DFT results

rigid-ion Morse (force field) run on Ti2ZrSnO8 in I-4, +2.4% uniaxial strain along [001], other dimensions held finished: energy relative to the unstrained cell = 3.526 meV/atom, uniaxial stress, positive in tension = 4.005 GPa
PET-OMAD-S (machine-learned potential) run on Pt2Pd2GeSi3 in Pm, No. 6, -4.5% biaxial strain in the (001) plane, other dimensions held finished: energy relative to the unstrained cell = 77.83 meV/atom, mean in-plane stress, positive in tension = -20.71 GPa
MACE-MPA-0+D3(BJ) (machine-learned potential) run on Zr3Si3N8 in R3, No. 146, +0.5% uniaxial strain along [0001] finished: energy relative to the unstrained cell = 0.211 meV/atom, uniaxial stress, positive in tension = 1.147 GPa
AM05 run on BaSrHf2O6 in P4/mmm, +1.6% uniaxial strain along [100], other dimensions held finished: energy relative to the unstrained cell = 3.837 meV/atom, uniaxial stress, positive in tension = 5.261 GPa